Computed values

CCHOH* dissociation into CHC* and OH* on Ru(0001) / r²SCAN+rVV10//rev-vdW-DF2 (remark: the same calculation in rev-vdW-DF2 missed its lab check) / transition-state energy relative to the adsorbed reactant: 0.65 eV
reaction Al(C2H5)(Cp)* → Al(Cp)* + C2H5* on Al-terminated Al3Ti(110) / RPBE//rev-vdW-DF2 (remark: the saddle has no imaginary mode on a rigid slab) / transition-state energy relative to the adsorbed reactant: 0.09 eV
the reaction Mo((CH3)3CNH)((CH3)3CN)(NH)* → Mo((CH3)3CN)2(NH)* + H* on Mo/N-terminated β-Mo2N(001) / rev-vdW-DF2 (remark: this method missed its lab check) / transition-state energy relative to the adsorbed reactant: 1.03 eV
scission of surface-bound CCHCHC(C)CC into surface-bound CCHCHC(C)C and a carbon adatom on Ir(211) / r²SCAN+rVV10//rev-vdW-DF2 (remark: the same calculation in rev-vdW-DF2 missed its lab check) / transition-state energy relative to the adsorbed reactant: 1.82 eV
dissociation of adsorbed CH2CH into adsorbed C2H2 and adsorbed H on the Si-terminated (021) surface of C49-TiSi2 (indexed with a < c < b) / RPBE//rev-vdW-DF2 / transition-state energy relative to the adsorbed reactant: 0.90 eV
bond scission of adsorbed SiF2CH3 that gives CH3* and SiF2* on Si-terminated MoSi2(112) with the tetragonal crystal structure / optB88-vdW//rev-vdW-DF2 (remark: the same calculation in rev-vdW-DF2 missed its lab check; only an estimate, as no saddle converged) / transition-state energy relative to the adsorbed reactant: 0.96 eV
reaction cyclo[C(CH2CH3)(O)CHCHCHCHCH]* → PhEt* + O* on Mo(321), PhEt: ethylbenzene / r²SCAN+rVV10//rev-vdW-DF2 (remark: the same calculation in rev-vdW-DF2 missed its lab check) / transition-state energy relative to the adsorbed reactant: 0.34 eV
surface dissociation step CH2OH* + * → CHOH* + H* on Al/Ni-terminated NiAl(110) / RPBE//rev-vdW-DF2 / transition-state energy relative to the adsorbed reactant: 0.91 eV